Simulation summary

Task: estimate the r2SCAN with HSE06 band edges result for the crystalline Ti<sub>3</sub>AlN<sub>4</sub>/a-HfO<sub>2</sub> interface, with 2 O/nm² at the interface (remark: a learned potential made the glass; doubtful).
Answer: hole barrier 3.956 eV

Task: estimate the r2SCAN with HSE06 band edges result for a Ti<sub>2</sub>N contact on Ge(110) (remark: this method failed its lab check).
Answer: electron barrier 0.54 eV and hole barrier 0.11 eV

Task: estimate the HSE06 + spin-orbit coupling result for the Al<sub>0.25</sub>In<sub>0.75</sub>P/InP<sub>0.3125</sub>As<sub>0.6875</sub> interface (substrate: InP(001)).
Answer: electron barrier from the first layer into the second -0.653 eV, hole barrier from the first layer into the second -0.475 eV, computed first layer's gap 1.759 eV and computed second layer's gap 0.631 eV

Task: estimate the DFT (r2SCAN) result for Sr on AlAs(110).
Answer: interface energy -2.14 J/m²

Task: estimate the DFT (r2SCAN) result for crystalline TaVN2 on amorphous HfO2 with 7 O/nm² between them (remark: a learned potential made the glass).
Answer: work function of the parted electrode 6.684 eV

Task: estimate the r2SCAN+rVV10 with HSE06 band edges result for the Aea2 Si<sub>2</sub>CN<sub>4</sub>(100)/F-43m CdTe(100) interface.
Answer: valence offset (film less substrate) -1.94 eV and conduction offset (film less substrate) 2.54 eV

Q: What does r2SCAN+rVV10 with HSE06 band edges give for the F-43m AlP(100)/Pnma Sb<sub>2</sub>Se<sub>3</sub>(100) interface?
A: The valence offset (film less substrate) is -0.04 eV and the conduction offset (film less substrate) is 0.89 eV.

Task: estimate the r2SCAN+rVV10 result for TiN(001) on HfO2(001) (baddeleyite structure).
Answer: spacing 2.04 Å

Q: What does r2SCAN+rVV10 with HSE06 band edges give for the F-43m SiGe(110)/Cmce BaB<sub>2</sub>Se<sub>6</sub>(001) interface?
A: The valence offset (film less substrate) is 1.46 eV and the conduction offset (film less substrate) is -0.12 eV.

Task: estimate the DFT (r2SCAN) result for a Zr<sub>5</sub>Ge<sub>3</sub> contact on AlP(001).
Answer: interface energy 0.53 J/m²

Task: estimate the r2SCAN+rVV10 result for the Fm-3m LaTe(100)/P6<sub>3</sub>/m Si<sub>3</sub>N<sub>4</sub>(11-20) interface (remark: this method failed a lab check: work of separation).
Answer: work of separation 2.54 J/m²

Q: What does dielectric-dependent PBE0 give for the a-Hf<sub>0.6</sub>Y<sub>0.4</sub>O<sub>1.8</sub>/InP insulator-semiconductor interface (remark: a learned potential made the glass; this method failed its lab check)?
A: The computed insulator gap is 6.228 eV.

Task: estimate the HSE06 + spin-orbit coupling result for GaN/Al0.375Ga0.625N on GaN(0001) (remark: this method failed a lab check: barrier for holes).
Answer: hole barrier from the first layer into the second 0.242 eV

Q: What does r2SCAN+rVV10 with HSE06 band edges give for a CoSi<sub>2</sub>(111) contact to single-layer ZrNCl (remark: this method failed a lab check: a barrier's change between two contacts, against spectra)?
A: The electron barrier is 0.42 eV and the hole barrier is 2.461 eV.

Task: estimate the r2SCAN+rVV10 result for the Au(001)–polar orthorhombic hafnia-structured HfO<sub>2</sub>(210) interface (remark: this method failed a lab check: a work of adhesion's change between two substrates).
Answer: work of separation 0.96 J/m², work of adhesion (at most twice the metal's surface energy) 0.96 J/m² and contact angle 108 degrees

Q: What does r2SCAN+rVV10 give for the P-62m Pd<sub>2</sub>Si(0001)/P6<sub>3</sub>/mmc Pt<sub>2</sub>Si<sub>3</sub>(0001) interface?
A: The work of separation is 2.85 J/m², the shortest distance across is 2.51 Å and the contact potential is -0.07 eV.

Task: estimate the r2SCAN+rVV10 result for the I-42d AgInSe<sub>2</sub>(110)/I-42d CuGaTe<sub>2</sub>(110) interface (remark: not checked against measurements).
Answer: valence offset (film less substrate) -0.79 eV and conduction offset (film less substrate) -1.06 eV

Task: estimate the DFT (r2SCAN) result for a WNi<sub>4</sub> contact on CdS(0001).
Answer: interface energy 0.85 J/m²

Task: estimate the r2SCAN+rVV10 with HSE06 band edges result for a HfSSe/arsenene van der Waals heterostructure.
Answer: electron barrier from the lower sheet into the upper -1.158 eV

Task: estimate the HSE06 + spin-orbit coupling result for In0.4375Ga0.5625As0.4375Sb0.5625/InAs on InAs(110).
Answer: electron barrier from the first layer into the second -0.416 eV, hole barrier from the first layer into the second 0.407 eV, computed first layer's gap 0.308 eV and computed second layer's gap 0.300 eV

Q: What does r2SCAN+rVV10 give for the P4<sub>2</sub>/mnm CoF<sub>2</sub>(100)/F-43m YPtSb(110) interface?
A: The work of separation is 1.75 J/m², the shortest distance across is 2.16 Å and the interface dipole is 1.04 eV.

Q: What does r2SCAN+rVV10 give for Fm-3m HfO2(111), distorted by relaxation, on Fm-3m Pd(111) (remark: this method missed its lab check)?
A: The static permittivity of the film's bulk crystal along the normal is 31.9 and the electronic permittivity of the film's bulk crystal along the normal is 4.93.

Task: estimate the hybrid DFT (HSE06) result for tellurium substituted for germanium or silicon at the interface of Ge grown on Si(110) (1.59 x 10^14 cm^-2).
Answer: segregation energy (from the interior of Si) -0.21 eV, segregation energy (from the interior of Ge) 0.05 eV and partition energy (inside Ge less inside Si) -0.26 eV

Task: estimate the DFT (r2SCAN) result for NiSi(001)/Si(001), H interstitial at the interface (1.12 x 10^14 cm^-2) (remark: the contact is strongly strained; an idealized interface; this method failed its lab check).
Answer: energy relative to the main interface site (as an interstitial, in the interior of Si) 1.71 eV, energy relative to the main interface site (as an interstitial, in the interface) 0.00 eV and energy relative to the main interface site (as an interstitial, in the interior of NiSi) 1.03 eV